Computed values

Formula; Case; Theory; Remark; Mean ICOHP per H-N bond, added H with 1 N neighbors [eV]; Mean ICOBI per H–N bond, added H with 1 N neighbors
AlN(10-10), with one NH2 on each top Al and one H on each top N, after adsorbing 4.3 HCl per nm²; 0.93 nm² cell; r2SCAN+rVV10; from a provisional projection; -8.53; 0.76
HF-exposed β-Si3N4(0001) with 6.0 NH2/nm² and 6.0 NH/nm², after 2.7 HF/nm² had adsorbed; surface area of 1.50 nm² per cell; r2SCAN+rVV10; from a provisional projection; -8.78; 0.86